DFT results

PBEsol run on BaSrRu2O6 (space group Amm2), +1.2% biaxial strain in the (001) plane finished: density of electronic states g(E) within roughly 0.2 eV on either side of the Fermi level = 0.623 states/eV per atom, strain-induced change in total energy = 3.367 meV atom⁻¹, average in-plane stress (tensile positive) = 3.918 GPa
PBEsol run on tetragonal AuIn₂Sn₂ (space group I4/mmm, no. 139), on the lattice of CuIn2Sn2 finished: density of electronic states g(E) within roughly 0.2 eV on either side of the Fermi level = 0.402 states/eV per atom
PBE run on monoclinic GeSiO₄ (space group P2₁, no. 4), at 12 GPa finished: calculated minimum direct band gap = 4.074 eV
HSE06@PBE run on SnSb₂Te₄, free-standing 2D crystal, +0.75% biaxial strain in its plane finished: ionization energy = 5.12 eV
r2SCAN run on Pd4GeSi (space group Pmmn), at 4 GPa finished: density of electronic states g(E) within roughly 0.4 eV on either side of the Fermi level = 0.410 states/eV per atom
PBE run on orthorhombic SrCo₂O₃ (space group Cmmm, no. 65), no spin finished: relative energy (reference: run with ferromagnetic initial moments) = 113.7 meV per Co atom
MACE-MPA-0 (machine-learned potential) run on orthorhombic Al₃As₂Sb (space group Imm2, no. 44), +2% uniaxial strain along [010], other dimensions held (remark: without LO-TO splitting) finished: highest-frequency Γ mode without LO–TO splitting = 312 1/cm
PBEsol run on tetragonal In₄Ga₃AlN₈ (space group P-4, no. 81), +1% biaxial strain in the (001) plane finished: average volume per atom = 13.3 Å3/atom
PET-OMat-S (machine-learned potential) run on rhombohedral HgSbS₂ (space group R-3m, no. 166) (remark: without LO-TO splitting) finished: highest-frequency Γ mode without LO–TO splitting = 196 1/cm
PBE run on monoclinic Mg₂ZnO₃ (space group C2/m, no. 12), -3% biaxial strain in the (010) plane finished: hole effective mass (harmonic mean over directions) = 1.348 m_0, strain-induced change in total energy = 19.86 meV atom⁻¹, average in-plane stress (tensile positive) = -11.01 GPa
PBEsol run on AlNbAs2Br2, sheet finished: calculated minimum direct band gap = 0.750 eV
revPBE run on Hf2InC MAX phase (space group P63/mmc) finished: density of electronic states g(E) within roughly 0.2 eV on either side of the Fermi level = 0.251 states/eV per atom